Relaxed structures from a DFT study of Cu substituting for Al at the coincidence interface of Al3Sc(111) with Si-terminated 3C-SiC(111)

They can include metastable forms and reference structures, such as a clean host or a free molecule. Learned potentials proposed many of the starting structures, and made any amorphous part.

A periodic cell (Al71C52CuSc24Si52), relaxed in r2SCAN with the first 42 atoms held:
200
Lattice="11.5584 0 0 -5.7792 10.0099 0 -5.7792 3.3366 24.418" pbc="T T T"
Si -1.353 5.386 20.948
Si -3.546 7.731 20.938
Si -0.467 8.432 20.938
Si -5.741 10.021 20.948
Si -2.613 10.748 20.938
Si 0.468 11.504 20.948
Si 0.934 3.042 20.951
Si 4.047 3.822 20.981
Si -4.425 4.646 20.951
Si 1.764 6.127 20.981
Si -6.657 6.952 20.981
Si 2.645 9.213 20.951
Si -7.988 12.307 20.989
C -3.136 5.917 21.523
C -0.034 6.62 21.521
C -5.331 8.262 21.521
C -2.209 8.97 21.458
C 0.899 9.693 21.523
C -4.389 11.3 21.523
C -1.26 12.028 21.521
C -0.912 3.6 21.637
C 2.263 4.311 21.634
C -6.189 5.163 21.634
C 3.079 7.427 21.634
C -7.508 10.533 21.637
C -9.764 12.778 21.637
Sc -5.177 3.928 23.545
Al -2.055 3.921 23.535
Sc 0.688 4.052 23.545
Al -0.542 6.639 23.52
Al -5.061 8.692 23.52
Sc -7.916 8.92 23.545
Al -6.658 11.362 23.535
Al -9.471 11.628 23.535
Al -1.023 11.58 23.52
Al 3.391 4.073 23.639
Al -6.547 6.259 23.639
Al -3.393 6.317 23.55
Al 2.309 6.569 23.639
Al 0.681 9.271 23.55
Al -3.914 11.323 23.55
Sc -2.209 8.97 23.655
Al -0.747 1.419 1.527
Al 2.143 1.415 1.462
Al 5.037 1.486 1.455
Al 7.854 1.469 1.525
Sc 0.723 3.885 1.471
Al -2.185 4.01 1.53
Al 3.62 3.968 1.525
Sc 6.505 4.048 1.474
Al -0.762 6.438 1.455
Al 2.098 6.424 1.524
Al -3.626 6.512 1.466
Al 4.987 6.516 1.527
Al -5.132 8.98 1.458
Sc -2.211 8.972 1.495
Al 0.625 8.981 1.464
Sc 3.475 8.972 1.469
Sc 3.577 2.29 3.829
Sc 9.341 2.301 3.827
Sc 0.662 7.3 3.83
Sc 6.457 7.319 3.844
Al 0.683 2.283 3.855
Al 6.455 2.309 3.864
Al -0.763 4.797 3.865
Al 2.13 4.792 3.869
Al 5.013 4.819 3.882
Al 7.904 4.821 3.862
Al -2.215 7.301 3.859
Al 3.554 7.3 3.875
Al -3.664 9.809 3.859
Al -0.767 9.809 3.857
Al 2.102 9.808 3.853
Al 4.998 9.797 3.873
Al 2.125 3.148 6.226
Al 5.003 3.135 6.239
Al 7.88 3.142 6.197
Al -0.77 3.151 6.195
Al 0.666 5.649 6.232
Sc -2.241 5.662 6.248
Al -0.777 8.135 6.224
Al 2.133 8.13 6.226
Al -3.658 8.153 6.222
Sc -5.084 10.645 6.248
Al -2.21 10.643 6.224
Sc 0.669 10.622 6.244
Al 3.573 10.632 6.191
Sc 3.551 5.635 6.253
Al 6.409 5.665 6.3
Al 5.018 8.113 6.276
Al 7.902 1.428 8.524
Al -0.737 1.495 8.523
Al -2.258 4.001 8.53
Al 5.011 1.438 8.617
Al 2.142 1.513 8.643
Sc 6.434 3.896 8.592
Sc 0.646 4.027 8.584
Al 3.58 4.024 8.623
Al -0.814 6.481 8.625
Al 2.181 6.477 8.631
Cu 5.04 6.501 8.624
Al 0.694 8.932 8.64
Al -5.113 8.957 8.633
Sc -2.228 8.973 8.574
Sc 3.61 9.001 8.574
Al -3.782 6.478 8.656
Sc -2.217 2.309 10.716
Al 6.523 2.153 10.94
Al -0.932 4.82 10.94
Al 4.966 4.856 10.907
Al 3.628 7.271 10.887
Al -6.463 9.955 10.928
Sc 3.668 2.321 11.026
Al 0.672 2.449 10.997
Al -3.789 4.747 10.997
Al 2.134 4.853 10.987
Sc 0.623 7.225 11.03
Al -2.328 7.304 10.962
Al -0.715 9.721 10.961
Al 2.248 9.739 10.994
Al -3.606 9.927 10.963
Sc -5.137 7.445 11.119
Si -2.207 2.296 13.404
Si 0.889 3.024 13.449
Si 4.016 3.867 13.425
Si -4.386 4.616 13.449
Si -1.272 5.347 13.442
Si 1.815 6.128 13.43
Si 4.869 6.888 13.433
Si -3.45 7.643 13.429
Si -0.432 8.542 13.423
Si 2.652 9.258 13.441
Si -5.807 9.965 13.43
Si -2.722 10.722 13.42
Si 0.459 11.59 13.44
C 4.418 2.039 13.995
C 0.035 6.696 13.996
C -5.295 8.151 13.973
C 7.566 2.83 14.102
C -0.852 3.574 14.104
C 2.236 4.341 14.061
C 5.355 5.117 14.059
C -3.039 5.875 14.081
C 3.119 7.43 14.053
C -2.205 8.971 14.062
C 0.888 9.792 14.075
C -7.554 10.489 14.095
C -4.467 11.236 14.072
Si 0.03 6.682 15.934
Si -5.307 8.169 15.925
Si -1.346 12.05 15.933
Si -3.988 2.809 15.969
Si -0.872 3.58 15.97
Si 2.232 4.354 15.959
Si 5.346 5.108 15.958
Si -3.072 5.875 15.964
Si 3.134 7.429 15.955
Si -2.206 8.969 15.954
Si 0.904 9.765 15.961
Si -7.54 10.505 15.964
Si -4.453 11.264 15.959
C -4.869 6.385 16.55
C -1.751 7.176 16.546
C -3.991 9.467 16.54
C -0.882 10.262 16.545
C 2.665 2.554 16.552
C 5.775 3.312 16.559
C -2.652 4.085 16.58
C 0.461 4.883 16.559
C 3.571 5.632 16.567
C 1.36 7.955 16.551
C -7.079 8.698 16.552
C 2.244 11.024 16.576
C -6.213 11.794 16.577
Si -1.765 7.174 18.443
Si -3.985 9.482 18.44
Si -0.874 10.251 18.442
Si 2.682 2.554 18.454
Si 5.785 3.306 18.456
Si -2.655 4.085 18.463
Si 0.45 4.879 18.456
Si 3.571 5.633 18.466
Si -4.877 6.402 18.453
Si 1.35 7.942 18.454
Si -7.078 8.712 18.453
Si 2.246 11.023 18.462
Si -6.214 11.798 18.462
C -3.551 7.684 19.033
C -0.423 8.449 19.033
C -2.65 10.774 19.032
C 0.893 3.086 19.063
C 4.017 3.839 19.079
C -4.443 4.587 19.063
C -1.338 5.37 19.053
C 1.795 6.143 19.079
C -6.657 6.916 19.078
C 2.706 9.225 19.061
C -5.76 10.014 19.052
C 0.474 11.523 19.053
C -7.987 12.306 19.091

A periodic cell (Al71C52CuSc24Si52), relaxed in r2SCAN with the first 42 atoms held:
200
Lattice="11.5584 0 0 -5.7792 10.0099 0 -5.7792 3.3366 24.418" pbc="T T T"
Si -1.353 5.386 20.948
Si -3.546 7.731 20.938
Si -0.467 8.432 20.938
Si -5.741 10.021 20.948
Si -2.613 10.748 20.938
Si 0.468 11.504 20.948
Si 0.934 3.042 20.951
Si 4.047 3.822 20.981
Si -4.425 4.646 20.951
Si 1.764 6.127 20.981
Si -6.657 6.952 20.981
Si 2.645 9.213 20.951
Si -7.988 12.307 20.989
C -3.136 5.917 21.523
C -0.034 6.62 21.521
C -5.331 8.262 21.521
C -2.209 8.97 21.458
C 0.899 9.693 21.523
C -4.389 11.3 21.523
C -1.26 12.028 21.521
C -0.912 3.6 21.637
C 2.263 4.311 21.634
C -6.189 5.163 21.634
C 3.079 7.427 21.634
C -7.508 10.533 21.637
C -9.764 12.778 21.637
Sc -5.177 3.928 23.545
Al -2.055 3.921 23.535
Sc 0.688 4.052 23.545
Al -0.542 6.639 23.52
Al -5.061 8.692 23.52
Sc -7.916 8.92 23.545
Al -6.658 11.362 23.535
Al -9.471 11.628 23.535
Al -1.023 11.58 23.52
Al 3.391 4.073 23.639
Al -6.547 6.259 23.639
Al -3.393 6.317 23.55
Al 2.309 6.569 23.639
Al 0.681 9.271 23.55
Al -3.914 11.323 23.55
Sc -2.209 8.97 23.655
Al -0.747 1.42 1.526
Al 2.142 1.415 1.469
Al 5.038 1.487 1.458
Al 7.854 1.47 1.525
Sc 0.725 3.885 1.471
Al -2.183 4.01 1.527
Al 3.622 3.972 1.532
Sc 6.507 4.049 1.472
Al -0.763 6.439 1.457
Al 2.099 6.423 1.526
Al -3.624 6.513 1.468
Al 4.988 6.516 1.53
Al -5.13 8.981 1.461
Sc -2.212 8.973 1.498
Al 0.625 8.981 1.464
Sc 3.474 8.973 1.467
Sc 3.582 2.29 3.835
Sc 9.345 2.304 3.826
Sc 0.659 7.301 3.832
Al 0.686 2.284 3.858
Al 6.459 2.312 3.866
Al -0.757 4.795 3.86
Al 2.135 4.795 3.876
Al 5.019 4.82 3.889
Al 7.91 4.821 3.857
Al -2.214 7.301 3.859
Al 3.555 7.301 3.878
Sc 6.46 7.32 3.852
Al -3.661 9.806 3.871
Al -0.764 9.812 3.857
Al 2.105 9.808 3.856
Al 5 9.803 3.867
Al 5.005 3.136 6.238
Al 7.885 3.147 6.202
Al -0.775 3.15 6.199
Al 2.122 3.151 6.229
Al 0.669 5.649 6.233
Sc -2.217 5.654 6.217
Al -0.784 8.135 6.228
Al 2.128 8.134 6.227
Al 5.006 8.148 6.232
Al -2.212 10.645 6.226
Sc 0.664 10.623 6.246
Al 3.572 10.634 6.192
Sc 3.571 5.645 6.286
Al 6.477 5.666 6.309
Al -3.668 8.117 6.28
Sc -5.083 10.643 6.255
Al 7.901 1.435 8.519
Al -0.746 1.498 8.523
Al -2.306 4.075 8.54
Al 5.009 1.44 8.622
Sc 6.404 3.895 8.593
Sc 0.622 4.027 8.581
Al 3.551 3.978 8.642
Al -0.884 6.482 8.625
Al 2.119 6.481 8.64
Al -5.057 8.946 8.644
Al 0.687 8.933 8.645
Sc -2.208 9.005 8.57
Sc 3.624 8.981 8.583
Al 2.131 1.507 8.652
Cu -3.735 6.512 8.661
Al 5.081 6.479 8.655
Sc -2.234 2.327 10.707
Al 6.512 2.161 10.939
Al -0.935 4.816 10.943
Al -2.393 7.286 10.876
Al -6.473 9.974 10.931
Sc 3.658 2.3 11.041
Al 0.653 2.446 10.997
Al -3.81 4.792 10.954
Al 2.117 4.843 10.971
Al 4.959 4.81 10.982
Sc 0.595 7.217 11.04
Al 3.565 7.28 10.978
Al -0.727 9.707 10.966
Al 2.237 9.752 10.999
Al -3.611 9.91 10.964
Sc -5.185 7.447 11.132
Si -2.204 2.296 13.398
Si 0.89 3.024 13.447
Si 4.017 3.865 13.437
Si -4.383 4.614 13.433
Si -1.269 5.347 13.436
Si 1.817 6.131 13.434
Si 4.863 6.887 13.448
Si -3.454 7.641 13.416
Si -0.434 8.546 13.419
Si 2.653 9.259 13.445
Si -5.808 9.961 13.431
Si -2.726 10.718 13.421
Si 0.459 11.59 13.437
C 4.416 2.038 13.996
C 0.036 6.698 13.991
C -5.298 8.149 13.975
C 7.566 2.83 14.096
C -0.851 3.574 14.102
C 2.237 4.343 14.06
C 5.356 5.116 14.064
C -3.039 5.875 14.069
C 3.116 7.432 14.064
C -2.208 8.968 14.057
C 0.887 9.792 14.075
C -7.553 10.49 14.096
C -4.468 11.234 14.073
Si 0.029 6.683 15.932
Si -5.308 8.169 15.925
Si -1.347 12.049 15.933
Si -3.988 2.81 15.964
Si -0.872 3.58 15.968
Si 2.231 4.355 15.959
Si 5.348 5.107 15.961
Si -3.073 5.875 15.957
Si 3.132 7.43 15.962
Si -2.209 8.968 15.951
Si 0.903 9.765 15.96
Si -7.541 10.506 15.964
Si -4.454 11.264 15.959
C -4.869 6.385 16.549
C -1.752 7.175 16.543
C -3.992 9.467 16.54
C -0.884 10.26 16.544
C 2.664 2.554 16.551
C 5.775 3.311 16.559
C -2.653 4.086 16.576
C 0.46 4.884 16.558
C 3.571 5.631 16.569
C 1.358 7.956 16.553
C -7.079 8.699 16.554
C 2.244 11.025 16.575
C -6.214 11.794 16.577
Si -1.766 7.173 18.441
Si -3.986 9.482 18.44
Si -0.875 10.25 18.442
Si 2.681 2.554 18.454
Si 5.785 3.305 18.456
Si -2.656 4.085 18.461
Si 0.449 4.879 18.456
Si 3.571 5.632 18.468
Si -4.876 6.402 18.453
Si 1.349 7.942 18.455
Si -7.078 8.713 18.454
Si 2.246 11.024 18.461
Si -6.214 11.799 18.462
C -3.551 7.684 19.032
C -0.424 8.449 19.033
C -2.65 10.774 19.032
C 0.893 3.087 19.062
C 4.017 3.839 19.079
C -4.444 4.586 19.062
C -1.338 5.37 19.052
C 1.795 6.143 19.079
C -6.657 6.916 19.078
C 2.706 9.225 19.061
C -5.76 10.015 19.052
C 0.474 11.522 19.052
C -7.988 12.306 19.09

A periodic cell (Al71C52CuSc24Si52), relaxed in r2SCAN with the first 42 atoms held:
200
Lattice="11.5584 0 0 -5.7792 10.0099 0 -5.7792 3.3366 24.418" pbc="T T T"
Si -1.353 5.386 20.948
Si -3.546 7.731 20.938
Si -0.467 8.432 20.938
Si -5.741 10.021 20.948
Si -2.613 10.748 20.938
Si 0.468 11.504 20.948
Si 0.934 3.042 20.951
Si 4.047 3.822 20.981
Si -4.425 4.646 20.951
Si 1.764 6.127 20.981
Si -6.657 6.952 20.981
Si 2.645 9.213 20.951
Si -7.988 12.307 20.989
C -3.136 5.917 21.523
C -0.034 6.62 21.521
C -5.331 8.262 21.521
C -2.209 8.97 21.458
C 0.899 9.693 21.523
C -4.389 11.3 21.523
C -1.26 12.028 21.521
C -0.912 3.6 21.637
C 2.263 4.311 21.634
C -6.189 5.163 21.634
C 3.079 7.427 21.634
C -7.508 10.533 21.637
C -9.764 12.778 21.637
Sc -5.177 3.928 23.545
Al -2.055 3.921 23.535
Sc 0.688 4.052 23.545
Al -0.542 6.639 23.52
Al -5.061 8.692 23.52
Sc -7.916 8.92 23.545
Al -6.658 11.362 23.535
Al -9.471 11.628 23.535
Al -1.023 11.58 23.52
Al 3.391 4.073 23.639
Al -6.547 6.259 23.639
Al -3.393 6.317 23.55
Al 2.309 6.569 23.639
Al 0.681 9.271 23.55
Al -3.914 11.323 23.55
Sc -2.209 8.97 23.655
Al -0.749 1.421 1.529
Al 2.141 1.416 1.467
Al 5.041 1.485 1.46
Al 7.856 1.471 1.529
Sc 0.722 3.885 1.472
Al -2.183 4.006 1.53
Al 3.621 3.966 1.527
Sc 6.507 4.047 1.471
Al -0.763 6.438 1.457
Al 2.097 6.424 1.524
Al -3.622 6.511 1.463
Al 4.987 6.515 1.524
Al -5.131 8.982 1.454
Sc -2.211 8.974 1.498
Al 0.625 8.982 1.462
Sc 3.475 8.973 1.468
Sc 3.579 2.291 3.837
Sc 9.346 2.306 3.842
Sc 0.659 7.297 3.832
Sc 6.46 7.319 3.832
Al 0.68 2.289 3.865
Al 6.465 2.317 3.877
Al -0.762 4.794 3.87
Al 2.133 4.793 3.873
Al 5.014 4.816 3.874
Al 7.912 4.817 3.856
Al -2.212 7.303 3.853
Al 3.553 7.3 3.873
Al -3.664 9.811 3.86
Al -0.762 9.811 3.856
Al 2.104 9.809 3.855
Al 4.999 9.804 3.865
Al 2.117 3.145 6.229
Al 5.014 3.126 6.239
Al 0.662 5.636 6.24
Al 6.452 5.628 6.236
Sc -2.232 5.67 6.219
Al -3.666 8.14 6.23
Al -0.774 8.13 6.224
Al 2.127 8.128 6.224
Al 5.016 8.138 6.229
Sc -5.087 10.648 6.245
Al -2.208 10.641 6.228
Sc 0.672 10.618 6.246
Al 3.572 10.616 6.185
Al 7.919 3.15 6.26
Al -0.797 3.163 6.256
Sc 3.564 5.634 6.272
Al -0.757 1.517 8.517
Al 7.921 1.456 8.512
Cu -2.246 4.013 8.484
Al 5.018 1.43 8.622
Al 2.138 1.496 8.645
Sc 6.409 3.913 8.594
Sc 0.666 4.012 8.593
Al 3.561 3.961 8.631
Al -3.666 6.41 8.649
Al -0.838 6.426 8.619
Al 2.114 6.477 8.632
Al 5.021 6.471 8.628
Al 0.69 8.929 8.641
Al -5.083 8.992 8.618
Sc -2.217 8.96 8.575
Sc 3.619 8.98 8.577
Sc -2.226 2.313 10.717
Al 6.52 2.152 10.932
Al -0.973 4.818 10.887
Al -6.459 9.953 10.93
Sc 3.66 2.294 11.034
Al 0.658 2.443 10.994
Al -3.78 4.73 10.979
Al 2.132 4.844 10.977
Al 4.964 4.8 10.976
Sc 0.603 7.212 11.039
Al -2.336 7.312 10.972
Al 3.585 7.277 10.971
Sc -5.151 7.4 11.033
Al -0.715 9.711 10.964
Al 2.236 9.743 10.992
Al -3.61 9.905 10.958
Si -2.206 2.295 13.405
Si 0.89 3.02 13.447
Si 4.016 3.864 13.434
Si -4.382 4.61 13.441
Si -1.272 5.344 13.422
Si 1.821 6.127 13.431
Si 4.881 6.895 13.431
Si -3.464 7.642 13.422
Si -0.434 8.542 13.421
Si 2.655 9.259 13.444
Si -5.809 9.967 13.436
Si -2.724 10.718 13.422
Si 0.461 11.588 13.438
C 4.419 2.037 13.995
C 0.036 6.694 13.986
C -5.297 8.16 13.99
C 7.566 2.827 14.102
C -0.851 3.575 14.098
C 2.237 4.34 14.059
C 5.359 5.118 14.057
C -3.04 5.874 14.072
C 3.123 7.431 14.055
C -2.208 8.968 14.06
C 0.888 9.79 14.074
C -7.555 10.491 14.099
C -4.467 11.236 14.075
Si 0.029 6.68 15.929
Si -5.307 8.173 15.931
Si -1.346 12.049 15.933
Si -3.988 2.808 15.968
Si -0.872 3.581 15.966
Si 2.232 4.354 15.959
Si 5.349 5.109 15.958
Si -3.073 5.875 15.958
Si 3.136 7.43 15.957
Si -2.208 8.968 15.953
Si 0.904 9.764 15.96
Si -7.541 10.506 15.967
Si -4.452 11.264 15.961
C -4.868 6.386 16.55
C -1.75 7.174 16.543
C 1.359 7.954 16.549
C -3.99 9.469 16.544
C -0.882 10.261 16.544
C 2.666 2.554 16.552
C 5.775 3.312 16.558
C -2.652 4.085 16.577
C 0.461 4.884 16.557
C 3.572 5.631 16.566
C -7.08 8.699 16.556
C 2.243 11.024 16.577
C -6.214 11.795 16.577
Si -1.765 7.173 18.441
Si -3.984 9.483 18.442
Si -0.874 10.25 18.442
Si 2.682 2.554 18.454
Si 5.785 3.306 18.456
Si -2.655 4.085 18.462
Si 0.45 4.879 18.455
Si 3.572 5.633 18.466
Si -4.876 6.402 18.453
Si 1.35 7.941 18.453
Si -7.079 8.713 18.455
Si 2.246 11.023 18.462
Si -6.214 11.799 18.462
C -3.551 7.684 19.032
C -0.423 8.449 19.032
C -2.649 10.775 19.033
C 0.893 3.087 19.062
C 4.017 3.839 19.079
C -4.443 4.586 19.062
C -1.338 5.37 19.053
C 1.795 6.143 19.078
C -6.657 6.916 19.079
C 2.705 9.225 19.062
C -5.76 10.015 19.052
C 0.474 11.523 19.053
C -7.987 12.306 19.09

A periodic cell (Al71C52CuSc24Si52), relaxed in r2SCAN with the first 42 atoms held:
200
Lattice="11.5584 0 0 -5.7792 10.0099 0 -5.7792 3.3366 24.418" pbc="T T T"
Si -1.353 5.386 20.948
Si -3.546 7.731 20.938
Si -0.467 8.432 20.938
Si -5.741 10.021 20.948
Si -2.613 10.748 20.938
Si 0.468 11.504 20.948
Si 0.934 3.042 20.951
Si 4.047 3.822 20.981
Si -4.425 4.646 20.951
Si 1.764 6.127 20.981
Si -6.657 6.952 20.981
Si 2.645 9.213 20.951
Si -7.988 12.307 20.989
C -3.136 5.917 21.523
C -0.034 6.62 21.521
C -5.331 8.262 21.521
C -2.209 8.97 21.458
C 0.899 9.693 21.523
C -4.389 11.3 21.523
C -1.26 12.028 21.521
C -0.912 3.6 21.637
C 2.263 4.311 21.634
C -6.189 5.163 21.634
C 3.079 7.427 21.634
C -7.508 10.533 21.637
C -9.764 12.778 21.637
Sc -5.177 3.928 23.545
Al -2.055 3.921 23.535
Sc 0.688 4.052 23.545
Al -0.542 6.639 23.52
Al -5.061 8.692 23.52
Sc -7.916 8.92 23.545
Al -6.658 11.362 23.535
Al -9.471 11.628 23.535
Al -1.023 11.58 23.52
Al 3.391 4.073 23.639
Al -6.547 6.259 23.639
Al -3.393 6.317 23.55
Al 2.309 6.569 23.639
Al 0.681 9.271 23.55
Al -3.914 11.323 23.55
Sc -2.209 8.97 23.655
Al -0.743 1.418 1.525
Al 2.145 1.414 1.462
Al 5.04 1.484 1.456
Al 7.857 1.468 1.524
Sc 0.727 3.886 1.47
Al -2.18 4.006 1.525
Al 3.624 3.967 1.524
Sc 6.509 4.046 1.467
Al -0.762 6.438 1.46
Al 2.102 6.424 1.528
Al -3.622 6.511 1.467
Al 4.99 6.515 1.527
Al -5.128 8.98 1.457
Sc -2.209 8.971 1.499
Al 0.627 8.98 1.464
Sc 3.478 8.973 1.468
Sc 3.582 2.287 3.83
Sc 9.352 2.296 3.824
Sc 0.664 7.3 3.833
Sc 6.463 7.323 3.845
Al 0.69 2.287 3.85
Al 6.464 2.31 3.864
Al -0.759 4.795 3.864
Al 2.138 4.794 3.872
Al 5.017 4.817 3.873
Al 7.912 4.818 3.853
Al -2.214 7.304 3.868
Al 3.562 7.306 3.883
Al -3.658 9.807 3.862
Al -0.76 9.809 3.856
Al 2.108 9.806 3.853
Al 5.006 9.8 3.866
Al -0.764 3.142 6.196
Al 2.13 3.141 6.225
Al 5.011 3.126 6.231
Al 7.893 3.13 6.191
Al 0.673 5.64 6.232
Al 6.447 5.623 6.222
Sc -2.235 5.656 6.247
Al -0.775 8.131 6.227
Al 2.136 8.128 6.226
Al -2.209 10.634 6.227
Sc 0.674 10.613 6.244
Al 3.587 10.623 6.197
Sc -5.076 10.66 6.218
Sc 3.574 5.639 6.277
Al -3.696 8.156 6.287
Al 5.052 8.152 6.282
Al -0.697 1.43 8.526
Al 7.91 1.422 8.522
Al -2.251 3.987 8.526
Al 5.019 1.433 8.617
Al 2.114 1.451 8.633
Sc 6.433 3.919 8.579
Sc 0.643 4.002 8.58
Al 3.562 3.961 8.631
Al -3.732 6.527 8.641
Al -0.808 6.472 8.628
Al 2.126 6.47 8.637
Al 5.042 6.508 8.638
Al 0.696 8.928 8.645
Cu -5.08 9.002 8.648
Sc -2.195 8.971 8.577
Sc 3.606 8.971 8.584
Sc -2.202 2.285 10.71
Al 6.53 2.148 10.938
Al -0.928 4.801 10.94
Al -6.423 9.915 10.883
Al -3.627 9.885 10.92
Sc 3.659 2.284 11.028
Al 0.677 2.435 11.002
Al -3.775 4.722 10.995
Al 2.134 4.831 10.974
Al 4.968 4.792 10.967
Sc 0.618 7.214 11.039
Al -2.328 7.299 10.957
Al 3.594 7.274 10.972
Al -0.717 9.705 10.963
Al 2.253 9.735 10.998
Sc -5.147 7.389 11.098
Si -2.209 2.298 13.401
Si 0.885 3.025 13.447
Si 4.012 3.863 13.433
Si -4.389 4.614 13.448
Si -1.273 5.35 13.44
Si 1.817 6.13 13.435
Si 4.866 6.893 13.441
Si -3.458 7.644 13.426
Si -0.435 8.543 13.422
Si 2.65 9.261 13.445
Si -5.814 9.966 13.421
Si -2.73 10.719 13.412
Si 0.456 11.589 13.44
C 4.414 2.038 13.994
C 0.035 6.697 13.995
C -5.3 8.155 13.978
C 7.563 2.83 14.101
C -0.856 3.577 14.103
C 2.234 4.342 14.06
C 5.352 5.118 14.061
C -3.043 5.876 14.077
C 3.116 7.433 14.063
C -2.21 8.97 14.059
C 0.884 9.792 14.076
C -7.556 10.491 14.095
C -4.472 11.235 14.069
Si 0.029 6.682 15.934
Si -5.309 8.172 15.927
Si -1.349 12.05 15.933
Si -3.99 2.809 15.968
Si -0.874 3.582 15.969
Si 2.23 4.355 15.96
Si 5.345 5.109 15.961
Si -3.075 5.876 15.963
Si 3.132 7.431 15.961
Si -2.209 8.97 15.953
Si 0.901 9.765 15.962
Si -7.542 10.507 15.963
Si -4.455 11.264 15.956
C -1.753 7.176 16.545
C -3.993 9.468 16.54
C -0.885 10.262 16.545
C 2.663 2.554 16.551
C 5.773 3.312 16.559
C -2.654 4.086 16.579
C 0.459 4.884 16.559
C 3.569 5.632 16.569
C -4.871 6.386 16.55
C 1.357 7.956 16.553
C -7.081 8.7 16.555
C 2.243 11.025 16.576
C -6.215 11.795 16.576
Si -1.766 7.174 18.443
Si -3.986 9.483 18.44
Si -0.876 10.251 18.442
Si 2.681 2.554 18.453
Si 5.784 3.306 18.456
Si -2.657 4.085 18.463
Si 0.448 4.879 18.457
Si 3.57 5.633 18.468
Si -4.878 6.402 18.454
Si 1.349 7.942 18.455
Si -7.079 8.713 18.454
Si 2.245 11.024 18.461
Si -6.215 11.799 18.461
C -3.552 7.684 19.032
C -0.424 8.449 19.033
C -2.651 10.775 19.032
C 0.892 3.087 19.062
C 4.016 3.839 19.079
C -4.444 4.587 19.063
C -1.339 5.371 19.053
C 1.794 6.143 19.08
C -6.658 6.916 19.079
C 2.705 9.225 19.062
C -5.761 10.015 19.052
C 0.473 11.523 19.053
C -7.988 12.306 19.09
